Computed values

## Hf5Ge3 (10-10) (P6_3/mcm) on Hf (0001) (P6_3/mmc)
r2SCAN+rVV10 results
work of separation: 3.90 J/m²
minimum distance across the interface d_min: 2.78 Å
contact potential V_c: -0.836 eV

## Si2N2O (010) (Cmc2_1) on Ag2SO4 (001) (Fddd), fit 2
r2SCAN+rVV10 results
work of separation: 1.85 J/m²
minimum distance across the interface d_min: 1.72 Å
interface dipole: 0.215 eV

## Fm-3m PbSe(110) on Pnma GdAlO3(100), fit 2
r2SCAN+rVV10 results
work of separation: 0.677 J/m²
minimum distance across the interface d_min: 2.45 Å
interface dipole: 0.0179 eV

## Pm-3m ZrIr3(100) on Pm-3m Ni3Ge(100)
r2SCAN+rVV10 results
work of separation: 5.10 J/m²
minimum distance across the interface d_min: 2.43 Å
contact potential V_c: 0.0887 eV

## P63/mmc BN(0001) on Pmc21 InGaN2(010) [wurtzite (10-10)]
r2SCAN+rVV10 results
work of separation: 0.546 J/m²
minimum distance across the interface d_min: 1.69 Å
interface dipole: 0.00107 eV

## GaN (100) (F-43m) on MgSe2 (100) (Pa-3)
r2SCAN+rVV10 results
work of separation: 2.63 J/m²
minimum distance across the interface d_min: 2.08 Å
interface dipole: 1.51 eV

## CaAg (010) (Cmcm) on HfRu (111) (Pm-3m)
r2SCAN+rVV10 results
work of separation: 2.57 J/m²
minimum distance across the interface d_min: 2.69 Å
contact potential V_c: -1.34 eV

## Be (0001) (P6_3/mmc) on NiGe (101) (Pnma)
r2SCAN+rVV10 results
work of separation: 3.09 J/m²
minimum distance across the interface d_min: 2.15 Å
contact potential V_c: 0.657 eV

## P63/mmc C(0001) on Fm-3m Rb2PbCl6(111)
r2SCAN+rVV10 results
remark: this method failed a lab check: work of separation
work of separation: 0.314 J/m²

## AuZn (110) (Pm-3m) on ZnSiN2 (010) (Pna2_1)
r2SCAN+rVV10 results
remark: this method failed a lab check: work of separation
work of separation: 1.91 J/m²

## Pt (100) (Fm-3m) on AgCuS (010) (Cmcm)
r2SCAN+rVV10 results
remark: this method failed a lab check: work of separation
work of separation: 2.69 J/m²

## CaF2 (111) (Fm-3m) on WS2 (0001) (P6_3/mmc)
r2SCAN+rVV10 results
work of separation: 0.248 J/m²
minimum distance across the interface d_min: 2.98 Å
interface dipole: 0.132 eV

## I4/mcm Mo5Si3(110) on P63/mmc Ho(0001)
r2SCAN+rVV10 results
work of separation: 3.51 J/m²
minimum distance across the interface d_min: 2.80 Å
contact potential V_c: 1.18 eV

## Pm-3m RuAl(110) on Pnma TiB(001), fit 3
r2SCAN+rVV10 results
work of separation: 4.58 J/m²
minimum distance across the interface d_min: 1.98 Å
contact potential V_c: 1.26 eV

## AlAs (100) (F-43m) on AgCl (100) (Fm-3m), fit 2
r2SCAN+rVV10 results
work of separation: 1.14 J/m²
minimum distance across the interface d_min: 2.37 Å
interface dipole: 1.38 eV

## Pm-3m ScRh3(110) on P21/m MoTe2(001)
r2SCAN+rVV10 results
work of separation: 1.98 J/m²
minimum distance across the interface d_min: 2.50 Å
contact potential V_c: -0.390 eV

## TiAl3 (112) (I4/mmm) on AlSb (110) (F-43m)
r2SCAN+rVV10 results
remark: this method failed a lab check: work of separation
work of separation: 1.34 J/m²

## CuAlO2 (01-12) (R-3m) on MgO (100) (Fm-3m)
r2SCAN+rVV10 results
work of separation: 1.77 J/m²
minimum distance across the interface d_min: 1.96 Å
interface dipole: 1.70 eV

## Fd-3m Gd2Ti2O7(100) on R-3m KPrO2(10-14)
r2SCAN+rVV10 results
work of separation: 1.37 J/m²
minimum distance across the interface d_min: 1.99 Å
interface dipole: 3.50 eV

## TiN (001)/KBr (001) interface
r2SCAN+rVV10 results
remark: this method failed a lab check: a work of adhesion's change between two substrates
work of separation: 0.350 J/m²
adhesion work (no more than twice the surface energy of the metal): 0.345 J/m²
contact angle θ: 144 °

## Im-3m Fe(110) on Fm-3m CoSi2(111)
r2SCAN+rVV10 results
work of separation: 3.91 J/m²
minimum distance across the interface d_min: 2.22 Å
contact potential V_c: -0.465 eV

## ZrSi2 (001) (Cmcm) on Ba3SnO (110) (Pm-3m)
r2SCAN+rVV10 results
work of separation: 1.12 J/m²
minimum distance across the interface d_min: 2.66 Å
contact potential V_c: 2.76 eV

## Au (110) (Fm-3m) on SrN6 (011) (Fddd)
r2SCAN+rVV10 results
remark: this method failed a lab check: work of separation
work of separation: 0.527 J/m²

## YCo5 (0001) (P6/mmm) on Sb2Te2Se (0001) (R-3m)
r2SCAN+rVV10 results
remark: this method failed a lab check: work of separation
work of separation: 1.99 J/m²

## Fm-3m PbTe(100) on P3121 Te(10-10)
r2SCAN+rVV10 results
work of separation: 0.367 J/m²
minimum distance across the interface d_min: 3.36 Å
interface dipole: -0.0274 eV

## Cu2HgSiTe4 (001) (I-42m) on Ge (100) (Fd-3m)
r2SCAN+rVV10 results
work of separation: 0.852 J/m²
minimum distance across the interface d_min: 2.34 Å
interface dipole: -0.281 eV

## P21/m TaSe3(10-1) on P63/mmc Ru(0001)
r2SCAN+rVV10 results
work of separation: 1.44 J/m²
minimum distance across the interface d_min: 2.37 Å
contact potential V_c: 0.122 eV

## Ba2TiO4 (001) (P2_1/c) on Bi2O2S (110) (Pnnm)
r2SCAN+rVV10 results
work of separation: 0.747 J/m²
minimum distance across the interface d_min: 2.31 Å
interface dipole: -1.08 eV

## I4/mmm TaNi2(001) on P-3m1 Mg3Nb6O11(01-12)
r2SCAN+rVV10 results
remark: this method failed a lab check: work of separation
work of separation: 2.47 J/m²

## CaO2 (001) (I4/mmm) on ThCl4 (101) (I4_1/amd)
r2SCAN+rVV10 results
work of separation: 0.243 J/m²
minimum distance across the interface d_min: 2.84 Å
interface dipole: -0.324 eV

## P4/nmm BiOF(001) on F-43m GaP(110)
r2SCAN+rVV10 results
work of separation: 0.581 J/m²
minimum distance across the interface d_min: 1.99 Å
interface dipole: -1.28 eV

## P2/c ScTaO4(010) on I-42d CuInSe2(101)
r2SCAN+rVV10 results
work of separation: 0.524 J/m²
minimum distance across the interface d_min: 1.97 Å
interface dipole: -0.510 eV